Computed values

We ran HSE06@PBE on a nanosheet of ordered As2S1.5Se1.5 (remark: doubtful) and found that its electron affinity χ is 4.15 eV.